First-principles data

DFT-HSE06 gives the point defect $\mathrm{S_{O}}$ in monoclinic HfO$_2$ (space group P2$_1$/c, No. 14) (on the O site with 3 Hf neighbours at a mean 2.08 Å, net spin 0 μB at charge 0 and 1 μB at charge -1) a ΔQ in the one-dimensional configuration coordinate diagram (0/-1) of 2.21 amu^½ Å and a largest atomic displacement between the 0 and -1 charge states of 0.17 Å.
HISS predicts that interstitial Fe in β-Si3N4 (space group P63/m) (net spin 3 μB at charge -1 and 2 μB at charge -2, in a metastable form at charge -2) has a ΔQ in the one-dimensional configuration coordinate diagram (-1/-2) of 1.89 amu^½ Å and a largest atomic displacement between the -1 and -2 charge states of 0.27 Å.
DD-r2SCAN gives a $\mathrm{Sc_{Ga}}$-$\mathrm{H_{i}}$ pair in GaN (net spin 1 μB at charge 0 and 0 μB at charge -1) (remark: one charge is never the lowest (negative U); the pair isn't bound at some charges) a ΔQ in the one-dimensional configuration coordinate diagram (0/-1) of 2.02 amu^½ Å and a largest atomic displacement between the 0 and -1 charge states of 0.27 Å.